Calculated properties

- In5PAsSb3 (space group #44), (010) surface, film 4.5 angstroms in thickness: optPBE-vdW (remark: doubtful: it includes the strain energy of another functional's geometry) surface formation energy 0.42 J/m^2